DFT results

Calculations on hexagonal poly(carbon monofluoride) (space group P63mc) with r2SCAN+rVV10 yield an electron effective mass m* of 0.53 mₑ.

With r2SCAN+U, we obtain for triclinic La12Cu11CoO36 (space group P-1) a volume per atom of 11.5 Å3/atom.

With r2SCAN, we obtain for Pd8Te (space group I4/mmm) a theoretical E_gap of 0.00 eV.

Calculations on monoclinic Mo24N13 (space group Pm) with r2SCAN yield a bulk modulus B_0 of 321 GPa.

With r2SCAN+rVV10, we obtain for rhombohedral NaCu2Sn (space group R-3m) a modulus of rigidity of 11 GPa and an elastic modulus of 28 GPa.

With HSE06, as a correction to r2SCAN+rVV10, we obtain for a (010)-oriented monoclinic Pb3Zr2TiO12 surface (space group P2/c) (remark: about 0.9 eV less on a face of like energy) an ionisation potential at the HSE06 level of 8.30 eV and an EA (HSE06) of 6.40 eV.

Calculations on tetragonal InAlTe2 (space group I4/mcm) with HSE06 yield a theoretical min. direct gap of 0.26 eV.

With r2SCAN, we obtain for trigonal Ta3AuC2 (space group P-3m1) a volume per atom of 13.6 Å3/atom.

With HSE06, we obtain for hexagonal tungsten dinitride (space group P63/mmc) a theoretical E_gap of 1.96 eV.

Calculations on Hf18Si19 (space group P-4m2) with LDA yield a volume per atom of 16.4 Å3/atom.

With r2SCAN, we obtain for KIr8Ga6Bi2 (space group P4/mmm) a net magnetic moment μ of 0.00 μB/atom.

Calculations on HgSc2HfS6 (space group C2/m) with r2SCAN yield a modulus of rigidity of 20 GPa and an elastic modulus of 47 GPa.

With r2SCAN, we obtain for TcCu49Ge6 (space group Pmm2) a density of 9.10 g/cc, a decomposition energy ΔE_d (compound minus competing phases) of 34 meV atom⁻¹, an E_coh of 3.91 eV per atom and a DOS(E_F) of 0.29 per eV per atom.

With band alignment in G0W0 (on r2SCAN's bands), we obtain for a (110)-oriented orthorhombic Y3AlO6 surface (space group Cmc21) an ionisation energy of the most stable surface (G₀W₀) of 6.81 eV and a G0W0 electron affinity of the most stable surface of 0.03 eV.

With r2SCAN+rVV10, we obtain for trigonal silicon carbide (space group P-3m1) a formation energy per atom of -0.26 eV per atom. Experimentally, SiC (β, cubic, F-43m) has a formation enthalpy of -0.338 eV/atom (298 K).

Calculations on a (121)-oriented monoclinic Na2ZrSnTe4 surface (space group P2/c) with r2SCAN+rVV10 yield a specific surface energy of 0.35 J m-2.

Calculations on monoclinic Ca7Ag16CdTe16 (space group P2/m) with HSEsol yield a net magnetic moment μ of 0.00 μB/atom.

With r2SCAN, we obtain for a (112)-oriented orthorhombic Ni2ZnGe3 surface (space group C2221) (spin-restricted) a specific surface energy of 1.22 J m-2.

With r2SCAN+rVV10, we obtain for rhombohedral BiTaMo2O11 (space group R3) a density of 5.48 g/cc and an E_coh of 5.60 eV per atom.

With r2SCAN, we obtain for palmierite-type strontium orthovanadate an energy of the self-trapped hole level above the valence band maximum of 2.27 eV and a hole self-trapping energy of 0.82 eV.

With r2SCAN+U, we obtain for monoclinic Ba2Fe2GeO7 (space group P21) a maximum on-site magnetic moment of 3.75 μB, a magnetization of 0.00 T and a min(E_non-FM) − E_FM of -130 meV per magnetic atom.

With derived from a search for surface states (r2SCAN+rVV10), we obtain for CdBeTe2 (space group Pna21) (remark: may differ on a face or cut of like energy) a surface-to-bulk band gap ratio (semilocal DFT) of 100 %.

With r2SCAN+rVV10, we obtain for tetragonal Hf9Co6Sb10 (space group P-4) a bulk modulus B_0 of 117 GPa.

Calculations on orthorhombic Mn3Nb8O16 (space group Pmna) with r2SCAN yield a formation energy per atom of -2.48 eV per atom.

With r2SCAN, we obtain for tetragonal NaCu9 (space group P4/nmm) a net magnetic moment μ of 0.00 μB/atom.

Calculations on monoclinic CuZn3Zr4N8 (space group Cm) with r2SCAN yield a bulk modulus B_0 of 181 GPa.

With r2SCAN, we obtain for hexagonal RbHf7N8 (space group P-6m2) an elongation of the Wulff polyhedron of 1 and a relative area of the most exposed facet family in the Wulff construction of 73 %.

Calculations on triclinic Sc6Ge7Br14Cl18 (space group P1) with r2SCAN+rVV10 yield a formation energy per atom of -1.58 eV per atom.

With r2SCAN, we obtain for Mo4SiB2 (space group Cmmm) a bulk modulus B_0 of 284 GPa.

Calculations on orthorhombic Ba2TeSe5 (space group Cmm2) with r2SCAN yield a formation energy per atom of -1.24 eV per atom.

Calculations on tetragonal SnSiS4 (space group I-4) with r2SCAN yield a volume per atom of 25.5 Å3/atom.

Calculations on CuAu-ordered GaAlAs2 (space group P-4m2) with r2SCAN yield a modulus of rigidity of 46 GPa and an elastic modulus of 115 GPa.